r²SCAN run on In2La5Rh [No. 55] finished: Im ε_inter at ħω = 0.5 eV = 72, Im ε_inter at ħω = 0.75 eV = 50, Im ε_inter at ħω = 1 eV = 33, Im ε_inter at ħω = 1.25 eV = 28, Im ε_inter at ħω = 1.5 eV = 21, Im ε_inter at ħω = 2 eV = 18
r²SCAN run on Pd8Bi2Sb [C2/m] finished: Im ε_inter at ħω = 3 eV = 11, Im ε_inter at ħω = 5 eV = 6.6
r²SCAN run on AlLa2Mg [No. 123] finished: Im ε_inter at ħω = 0.5 eV = 38, Im ε_inter at ħω = 0.75 eV = 34, Im ε_inter at ħω = 1 eV = 43, Im ε_inter at ħω = 1.25 eV = 39, Im ε_inter at ħω = 1.5 eV = 30, Im ε_inter at ħω = 2 eV = 25
r²SCAN run on CaPt4Sc3 [No. 123] finished: Im ε_inter at ħω = 3 eV = 4.1, Im ε_inter at ħω = 5 eV = 13
r²SCAN run on V5Mo7 [C2/m] finished: Im ε_inter at ħω = 3 eV = 22, Im ε_inter at ħω = 5 eV = 16
r²SCAN run on ScIn4 [I4/m] finished: Im ε_inter at ħω = 0.5 eV = 106, Im ε_inter at ħω = 0.75 eV = 85, Im ε_inter at ħω = 1 eV = 57, Im ε_inter at ħω = 1.25 eV = 44, Im ε_inter at ħω = 1.5 eV = 32, Im ε_inter at ħω = 2 eV = 30
r²SCAN run on Al3Co4Ga [No. 47] finished: Im ε_inter at ħω = 3 eV = 10, Im ε_inter at ħω = 5 eV = 8.6
r²SCAN run on InPt4Y [No. 216] finished: Im ε_inter at ħω = 0.5 eV = 89, Im ε_inter at ħω = 0.75 eV = 35, Im ε_inter at ħω = 1 eV = 29, Im ε_inter at ħω = 1.25 eV = 27, Im ε_inter at ħω = 1.5 eV = 28, Im ε_inter at ħω = 2 eV = 27
r²SCAN run on Ca3GePt3 [No. 12] finished: Im ε_inter at ħω = 0.5 eV = 54, Im ε_inter at ħω = 0.75 eV = 42, Im ε_inter at ħω = 1 eV = 32, Im ε_inter at ħω = 1.25 eV = 21, Im ε_inter at ħω = 1.5 eV = 20, Im ε_inter at ħω = 2 eV = 13
r²SCAN run on MoNbW [No. 107] finished: Im ε_inter at ħω = 3 eV = 22, Im ε_inter at ħω = 5 eV = 24
r²SCAN run on Au4GaLa5 [No. 123] finished: Im ε_inter at ħω = 3 eV = 5.7, Im ε_inter at ħω = 5 eV = 8.3
r²SCAN run on Ba3Ga3Zn8 [No. 12] finished: Im ε_inter at ħω = 0.5 eV = 63, Im ε_inter at ħω = 0.75 eV = 43, Im ε_inter at ħω = 1 eV = 35, Im ε_inter at ħω = 1.25 eV = 28, Im ε_inter at ħω = 1.5 eV = 26, Im ε_inter at ħω = 2 eV = 23
r²SCAN run on BaCuGe2Zn [No. 119] finished: Im ε_inter at ħω = 0.5 eV = 30, Im ε_inter at ħω = 0.75 eV = 14, Im ε_inter at ħω = 1 eV = 6.8, Im ε_inter at ħω = 1.25 eV = 15, Im ε_inter at ħω = 1.5 eV = 15, Im ε_inter at ħω = 2 eV = 16
r²SCAN run on CaRhIrGa2 [I-4m2] finished: Im ε_inter at ħω = 3 eV = 11, Im ε_inter at ħω = 5 eV = 6.0
r²SCAN run on IrW [No. 123] finished: Im ε_inter at ħω = 3 eV = 24, Im ε_inter at ħω = 5 eV = 16
r²SCAN run on Mg8In5Ga [I-4] finished: Im ε_inter at ħω = 0.5 eV = 188, Im ε_inter at ħω = 0.75 eV = 132, Im ε_inter at ħω = 1 eV = 89, Im ε_inter at ħω = 1.25 eV = 58, Im ε_inter at ħω = 1.5 eV = 38, Im ε_inter at ħω = 2 eV = 19
r²SCAN run on Cu5NiPd4 [No. 123] finished: Im ε_inter at ħω = 0.5 eV = 40, Im ε_inter at ħω = 0.75 eV = 34, Im ε_inter at ħω = 1 eV = 35, Im ε_inter at ħω = 1.25 eV = 30, Im ε_inter at ħω = 1.5 eV = 27, Im ε_inter at ħω = 2 eV = 18
r²SCAN run on Si5Ta4V2 [No. 72] finished: Im ε_inter at ħω = 3 eV = 16, Im ε_inter at ħω = 5 eV = 11
r²SCAN run on Sr2AgGe [Fm-3m] finished: Im ε_inter at ħω = 0.5 eV = 30, Im ε_inter at ħω = 0.75 eV = 15, Im ε_inter at ħω = 1 eV = 7.6, Im ε_inter at ħω = 1.25 eV = 8.6, Im ε_inter at ħω = 1.5 eV = 9.9, Im ε_inter at ħω = 2 eV = 15
r²SCAN run on Ni8Ru [No. 139] finished: Im ε_inter at ħω = 0.5 eV = 75, Im ε_inter at ħω = 0.75 eV = 54, Im ε_inter at ħω = 1 eV = 54, Im ε_inter at ħω = 1.25 eV = 49, Im ε_inter at ħω = 1.5 eV = 39, Im ε_inter at ħω = 2 eV = 26
r²SCAN run on AuCa2In [No. 123] finished: Im ε_inter at ħω = 0.5 eV = 79, Im ε_inter at ħω = 0.75 eV = 46, Im ε_inter at ħω = 1 eV = 23, Im ε_inter at ħω = 1.25 eV = 11, Im ε_inter at ħω = 1.5 eV = 8.2, Im ε_inter at ħω = 2 eV = 5.8
r²SCAN run on GaMg3Pt2Y3 [No. 189] finished: Im ε_inter at ħω = 0.5 eV = 83, Im ε_inter at ħω = 0.75 eV = 45, Im ε_inter at ħω = 1 eV = 26, Im ε_inter at ħω = 1.25 eV = 26, Im ε_inter at ħω = 1.5 eV = 26, Im ε_inter at ħω = 2 eV = 18
r²SCAN run on Y4RuPd3 [P4/mmm] finished: Im ε_inter at ħω = 3 eV = 6.9, Im ε_inter at ħω = 5 eV = 8.5
r²SCAN run on Ni5SZn [No. 123] finished: Im ε_inter at ħω = 3 eV = 10, Im ε_inter at ħω = 5 eV = 6.7